{"formula": "WMo3S4Te4", "sg": "P-6m2", "case": "neutral sulfur monovacancy (next to 3 W), 48-atom cell, from the pure elements", "xc": "rVV10", "formation energy [eV]": 3.82}
{"formula": "TiCu2Al", "sg": "P2/m", "case": "neutral copper monovacancy (next to 4 Al, 6 Cu and 2 Ti), 36-atom cell, from the pure elements", "xc": "DFT (r2SCAN)", "formation energy [eV]": 0.56}
{"formula": "HgZn5S3Se3", "sg": "Pmm2", "case": "neutral selenium monovacancy (site 2 of 3), 24-atom cell, from the pure elements", "xc": "r2SCAN+D4+SOC", "formation energy [eV]": 3.56}
{"formula": "Sn2SiGe3", "sg": "P1", "case": "neutral Sn vacancy (next to 3 Ge and 1 Sn), 24-atom cell, from the pure elements", "xc": "DFT (r2SCAN)", "formation energy [eV]": 2.16}
{"formula": "Sr3CaF8", "sg": "I4/mmm", "case": "neutral fluorine self-interstitial, 48-atom cell, from the pure elements", "xc": "SevenNet-0 (machine-learned potential)", "formation energy [eV]": -0.75}
{"formula": "IrIn8O8", "sg": "I4/mmm", "case": "neutral oxygen monovacancy, 34-atom cell, from the pure elements", "xc": "r2SCAN+D3(BJ)-ATM", "remark": "doubtful: it includes the strain energy of another functional's geometry", "formation energy [eV]": 2.58}
{"formula": "AlB2-type YbB2", "case": "neutral ytterbium monovacancy, 54-atom cell, B-rich", "xc": "PET-OMat-S (machine-learned potential)", "formation energy [eV]": 2.64}
{"formula": "Ti12ZnGa3", "sg": "P4/mmm", "case": "neutral antisite zinc on the titanium sublattice (site 2 of 5), 32-atom cell, from the pure elements", "xc": "SOGGA", "remark": "doubtful: it includes the strain energy of another functional's geometry", "formation energy [eV]": 0.09}
{"formula": "CaYNi2As2", "sg": "P63/mmc", "case": "neutral Y-on-Ca antisite, 36-atom cell, from the pure elements", "xc": "r2SCAN+rVV10", "formation energy [eV]": -0.73}
{"formula": "In4Ga2AlP7", "sg": "Cm", "case": "neutral gallium monovacancy (site 1 of 2), 42-atom cell, from the pure elements", "xc": "MACE-MPA-0 (machine-learned potential)", "formation energy [eV]": 2.77}
{"formula": "Ge6SSeTe4", "sg": "P1", "case": "neutral tellurium monovacancy (site 1 of 4), 24-atom cell, from the pure elements", "xc": "DFT (r2SCAN)", "formation energy [eV]": 2.03}
{"formula": "CaInGe", "sg": "P63/mmc", "case": "neutral In vacancy, 36-atom cell, from the pure elements", "xc": "DFT-LDA", "remark": "doubtful: it includes the strain energy of another functional's geometry", "formation energy [eV]": 0.91}
{"formula": "CdSnSe2", "sg": "P-1", "case": "neutral hydrogen interstitial, 24-atom cell, from the pure elements", "xc": "SCAN+rVV10", "remark": "doubtful: it includes the strain energy of another functional's geometry", "formation energy [eV]": 1.39}
{"formula": "Ca3Mg3In8", "sg": "C2/m", "case": "neutral calcium self-interstitial, 28-atom cell, from the pure elements", "xc": "r2SCAN+SOC", "remark": "doubtful: it includes the strain energy of another functional's geometry", "formation energy [eV]": 1.69}
{"formula": "Ga2AlN2P", "sg": "P3m1", "case": "neutral gallium monovacancy (next to 1 N), 24-atom cell, from the pure elements", "xc": "TM", "formation energy [eV]": 0.77}
{"formula": "RhPt3Al4", "sg": "R3", "case": "neutral Rh-on-Pt antisite, 32-atom cell, from the pure elements", "xc": "DFT (r2SCAN)", "formation energy [eV]": 0.25}
{"formula": "Mo4S7Te", "sg": "Cm", "case": "neutral molybdenum monovacancy (site 2 of 4), 24-atom cell, from the pure elements", "xc": "PET-OMat-S+D3(BJ) (machine-learned potential)", "formation energy [eV]": 5.62}
{"formula": "GaAl6P3As4", "sg": "Imm2", "case": "neutral Al vacancy (site 1 of 6), 28-atom cell, from the pure elements", "xc": "DFT (PBEsol)", "formation energy [eV]": 3.95}
{"formula": "PtZn7", "sg": "Fm-3m", "case": "neutral antisite zinc on the platinum sublattice, 32-atom cell, Zn-rich", "xc": "DFT (PBEsol)", "formation energy [eV]": 0.38}
{"formula": "Sc6ZrS8", "sg": "Fm-3m", "case": "neutral sulfur self-interstitial, 30-atom cell, from the pure elements", "xc": "PET-OMat-S (machine-learned potential)", "formation energy [eV]": 2.27}
{"formula": "Cd3Zn5S2Te6", "sg": "Cm", "case": "neutral sulfur monovacancy (next to 1 Cd and 3 Zn), 32-atom cell, from the pure elements", "xc": "DFT (r2SCAN)", "formation energy [eV]": 3.11}
{"formula": "GaAl2P2Sb", "sg": "Imm2", "case": "neutral antisite antimony on the gallium sublattice, 30-atom cell, from the pure elements", "xc": "DFT (PBEsol)", "formation energy [eV]": 1.90}
{"formula": "In4Al3AsSb6", "sg": "P1", "case": "neutral antisite arsenic on the indium sublattice (site 3 of 4), 28-atom cell, from the pure elements", "xc": "BEEF-vdW", "remark": "doubtful: it includes the strain energy of another functional's geometry", "formation energy [eV]": 1.17}
{"formula": "InGaS2", "sg": "I4/mcm", "case": "neutral S vacancy, 32-atom cell, from the pure elements", "xc": "r2SCAN-L", "remark": "doubtful: it includes the strain energy of another functional's geometry", "formation energy [eV]": 2.35}